When intact adsorbed Ta(NtBu)(NMe2)3 on hydroxylated α-Al$_2$O$_3$(0001) (15.3 bridging OH/nm²) (at a coverage of 0.73/nm²) is calculated with r²SCAN on r²SCAN+rVV10 geometries, the vacuum level with the adsorbate relative to that of the adsorbate-free surface is 0.22 eV.
When reacted SO2 (turned into CH3O2S (with CH3 from the slab, on Si)) on α-cristobalite SiO2(101) with 2.4 OSiMe3 and 2.4 OH per nm² (coverage 0.61 per nm²) is calculated with r²SCAN on r²SCAN+rVV10 geometries (remark: one of several forms of this termination; other products may be lower), the vacuum level with the adsorbate relative to that of the adsorbate-free surface is 0.46 eV.
We ran r²SCAN on r²SCAN+rVV10 geometries on intact adsorbed RuO4 on hydroxylated (001) face of monoclinic-phase HfO$_2$ bearing 7.6 bridging OH groups per square nanometer (at a coverage of 0.95/nm²) and found that its vacuum level with the adsorbate relative to that of the adsorbate-free surface is -0.06 eV.
When reacted octafluorocyclobutane (split into C4F5 (on N and Si) and 3 × F (on Si)) on bare β-Si3N4(0001) (coverage 0.67 per nm²) is calculated with r²SCAN on r²SCAN+rVV10 geometries (remark: the surface is metastable, as it has a lower form; other products may be lower), the vacuum level with the adsorbate relative to that of the adsorbate-free surface is -0.12 eV.
When intact adsorbed SiMe3(NMe2) on clean InP(110) surface (at a coverage of 0.68/nm²) is calculated with r²SCAN on r²SCAN+rVV10 geometries, the vacuum level with the adsorbate relative to that of the adsorbate-free surface is -0.85 eV.
When the adsorbed product of the step OH* + MeOH → OMe* + H2O on hydroxylated (010) surface of β-Ga$_2$O$_3$ with OH densities of 5.8 nm⁻² (terminal) and 5.8 nm⁻² (bridging) (at a coverage of 0.73/nm²) is calculated with r²SCAN on r²SCAN+rVV10 geometries (remark: the product may have lower forms), the vacuum level with the adsorbate relative to that of the adsorbate-free surface is -0.11 eV.
When reacted Hf(MeCp)2Me(OMe) (split into C13H17HfO (on O) and CH3 (on Cu)) on clean Cu$_2$O(111) surface (at a coverage of 0.81/nm²) is calculated with r²SCAN on r²SCAN+rVV10 geometries (remark: another termination may be more stable; the surface is metastable, as it has a lower form; includes a rearrangement of the slab; other products may be lower), the vacuum level with the adsorbate relative to that of the adsorbate-free surface is -1.22 eV.
When the adsorbed product of the step OH* + H2O2 → OOH* + H2O on hydroxyl-covered hexagonal La$_2$O$_3$(0001) bearing 10.0 OH groups per square nanometer (at a coverage of 0.83/nm²) is calculated with r²SCAN on r²SCAN+rVV10 geometries (remark: one of several forms of this termination; the surface is metastable, as it has a lower form; the product may have lower forms), the vacuum level with the adsorbate relative to that of the adsorbate-free surface is 0.30 eV.
When intact adsorbed HBr on bare anatase TiO2(101) (coverage 0.86 per nm²) is calculated with r²SCAN on r²SCAN+rVV10 geometries (remark: at best metastable, as a reacted form is lower), the vacuum level with the adsorbate relative to that of the adsorbate-free surface is -0.36 eV.
We ran r²SCAN on r²SCAN+rVV10 geometries on the adsorbed product of the step O-H* + SiH3(NiPr2) → O-SiH3* + HNiPr2 on 4H-SiC(0001) with each outermost Si capped by one OH (at a coverage of 1.02/nm²) (remark: an idealized termination; the product may have lower forms) and found that its vacuum level with the adsorbate relative to that of the adsorbate-free surface is -0.04 eV.
We ran r²SCAN on r²SCAN+rVV10 geometries on intact adsorbed Hf(NEtMe)4 on bare Si(100), with buckled dimers (p(2×2)) (coverage 0.42 per nm²) and found that its vacuum level with the adsorbate relative to that of the adsorbate-free surface is -1.00 eV.
When reacted TiCl4 (split into Cl3Ti (on Ge and Si) and Cl (on Si)) on clean p(2×2)-reconstructed Si$_{0.5}$Ge$_{0.5}$(100) surface with asymmetric dimers (at a coverage of 0.82/nm²) is calculated with r²SCAN on r²SCAN+rVV10 geometries (remark: one random arrangement of the alloy; other products may be lower), the vacuum level with the adsorbate relative to that of the adsorbate-free surface is 0.26 eV.